First-principles data

Calculations on Cu substituting for Ru in Al2BLaRu2 [P4/mmm] (1 in 8) with LAK yield a DOS near EF (about ±0.4 eV) of 0.418 states/eV per atom.
Calculations on Cl substituting for Te (site 3 of 4) in Hg5STe4 [R3m] (8.33% Cl) with DFT-PBEsol (remark: doubtful) yield a DOS near EF (about ±0.4 eV) of 0.093 states/eV per atom.
With DFT-r2SCAN, we obtain for a neutral Ir vacancy in IrSi2Ti [Pmc2_1] (32-atom cell) a DOS near EF (about ±0.4 eV) of 0.510 states/eV per atom.
Calculations on HfN2Zr [Pm] with DFT-r2SCAN yield a DOS near EF (about ±0.4 eV) of 0.300 states/eV per atom.
With DFT-r2SCAN, we obtain for Li substituting for Ag in Mg2PdAg [P4/mmm] (1 in 8) a DOS near EF (about ±0.4 eV) of 0.332 states/eV per atom.
Calculations on H substituting for O (site 1 of 5) in O5SnW [Pmma] (10% H) with DFT (LDA) yield a DOS near EF (about ±0.4 eV) of 0.166 states/eV per atom.
With DFT-r2SCAN, we obtain for Nb3W3C5 [Cm] a DOS near EF (about ±0.4 eV) of 0.397 states/eV per atom.
Calculations on a neutral S vacancy (site 1 of 2) in S4SeSn4Te3 [R3m] (24-atom cell) with DFT (LDA) yield a DOS near EF (about ±0.4 eV) of 0.331 states/eV per atom.